Computed values

Q: What does PBEsol give for a Fe-on-Al substitution (FeAl) in Al₂Pd in Fm3̄m, cubic (site fraction 1/16)?
A: The cell parameter a is 5.876 Å, the average nearest-neighbor distance at the 4-coordinate dopant site is 2.541 Å and the relative change in volume per atom is -0.658 %.

Task: estimate the HSE06 result for the Ge₂MnPt₇(100) surface in I4/mmm, tetragonal (slab thickness = 5.9 Å) (remark: doubtful: it includes the strain energy of another functional's geometry).
Answer: surface energy γ 1.70 J m-2

Q: What does r²SCAN give for the Br₆Cs₂U(111) surface in Fm3̄m, cubic (slab thickness = 6.4 Å) (remark: doubtful)?
A: The theoretical E_gap is 0.00 eV.

Q: What does HSE06 give for Hf13Re2Te10 in P1 (close pair)?
A: The DOS within ~0.4 eV of EF is 0.314 states/eV per atom.

Task: estimate the HSE06 result for the AlB2-type B₂Ti(101̄1) surface in P6/mmm, hexagonal (slab thickness = 6.1 Å).
Answer: workfunction 4.48 eV
In the lab, B2Ti (P6/mmm) shows a work function of 3.95 eV (probably effective work function, thermionic emission).

Task: estimate the HSE06 result for a neutral Al-on-Ti antisite (next to 1 Ag, 5 Al, 6 Cu and 4 Ti) in Ti4AgCu3Al4 in Amm2 (36-atom cell, from the pure elements) (remark: doubtful: it includes the strain energy of another functional's geometry).
Answer: defect formation energy 0.76 eV

Q: What does r²SCAN give for CuLaPdSn₂ in P2₁/m, monoclinic?
A: The formation energy per atom is -0.69 eV atom⁻¹.

Q: What does PBEsol+DMFT give for AgAl₃Ni₂ in P4/mmm, tetragonal?
A: The maximum PM-phase persistent d-shell moment is 0.044 Bohr magnetons, the max. instantaneous d moment is 0.923 Bohr magnetons and the ratio of the quasiparticle effective mass to the band mass is 1.106.

Q: What does vdW-DF-cx give for GeSi₈Sn in P1, triclinic?
A: The theoretical max. energy gap near EF is 0.284 eV and the theoretical energy gap between occupied and unoccupied states is 0.284 eV.

Task: estimate the HSE06 result for N₅Ti₃Zr₂ in Immm, orthorhombic.
Answer: DOS within ~0.2 eV of EF 0.333 states/eV per atom

Task: estimate the r²SCAN result for Al₄Ge₂La₂Rh in I4/mmm, tetragonal.
Answer: cell parameter a 4.304 Å, c 20.29 Å, volumetric mass density 5.600 g/cm³, mean NN distance 2.719 Å and shortest interatomic distance 2.525 Å

Task: estimate the r²SCAN result for Ir2BiO6 in P-31m (remark: not the ground state).
Answer: cell parameter a 5.275 Å, c 4.788 Å, volumetric mass density 9.924 g/cm³, mean NN distance 2.021 Å and shortest interatomic distance 1.980 Å